DFT results

* orthorhombic La₂Mg₄PtAu in No. 38: r2SCAN meta-GGA elastic stiffness constant C11 80.2 GPa, elastic stiffness constant C12 51.2 GPa, elastic stiffness constant C13 33.1 GPa, elastic stiffness constant C22 85.2 GPa, elastic stiffness constant C23 50.4 GPa, elastic stiffness constant C33 105 GPa
* tetragonal LaMg₂GaSi in No. 107: r2SCAN meta-GGA elastic stiffness constant C11 115 GPa, elastic stiffness constant C12 39.1 GPa, elastic stiffness constant C13 40.1 GPa, elastic stiffness constant C33 107 GPa, elastic stiffness constant C44 49.3 GPa, elastic stiffness constant C66 51.2 GPa
* orthorhombic thallium tetrathiophosphate in No. 62: r2SCAN+rVV10 elastic stiffness constant C44 1.2 GPa, elastic stiffness constant C55 9.5 GPa, elastic stiffness constant C66 8.2 GPa
* monoclinic BaLa₂F₈ in No. 12: r2SCAN meta-GGA (remark: elastically unstable) elastic stiffness constant C11 149 GPa, elastic stiffness constant C12 39.9 GPa, elastic stiffness constant C13 30.1 GPa, elastic stiffness constant C22 147 GPa, elastic stiffness constant C23 47.3 GPa, elastic stiffness constant C33 114 GPa